## Mg impurity in the coherent twin boundary (Σ3 [1-10](111) symmetric tilt) of FCC Al, 1.21 solute atoms per nm²
DFT-PBEsol results
remark: the same calculation in r2SCAN missed its lab check; the solute's site lies off the boundary plane
minimum segregation energy over all sites, relative to the most stable bulk Al site (negative if bound): -0.03 eV